Calculated properties

| formula | symmetry | functional | remark | formation energy from the elements [eV per atom] |
|---|---|---|---|---|
| TiTaWAl | F-43m | AM05 | doubtful: it includes the strain energy of another functional's geometry | -0.17 |
| IrCu | P4/nmm | HSE06 | doubtful: it includes the strain energy of another functional's geometry | 0.06 |
| ZrAgGa | I4mm | r2SCAN+D3(BJ)-ATM | - | -0.27 |
| ZrTa3Ge4Te4 | I4mm | HSE06+D3(BJ) | - | -0.50 |
| CuGeSb | P213 | optB88-vdW | doubtful: it includes the strain energy of another functional's geometry | 0.24 |
| Cd2Be2S3Se | Amm2 | PBEsol | - | -0.74 |
| TiTaAgAl5 | P4/mmm | PBEsol | - | -0.18 |
| VPd2Zn | Fmmm | PET-OMat-S (machine-learned potential) | - | -0.31 |
| BaCaAs2 | P-6m2 | SevenNet-0 (machine-learned potential) | - | -1.13 |
| PdFe8 | I4/mmm | PBEsol | - | 0.05 |
| AgInSn | I4mm | PET-MAD-S 1.6 (machine-learned potential) | - | 0.07 |
| Al2GaPO7 | Cm | LDA | - | -2.81 |
| BaAu2Ga2 | I4/mmm | PET-OMAD-S (machine-learned potential) | - | -0.56 |
| MgCo2B2 | I4/mmm | PBEsol | - | -0.34 |
| InTlAl3Sb5 | Imm2 | r2SCAN | - | -0.18 |
| scheelite yttrium niobate | - | optPBE-vdW | - | -3.46 |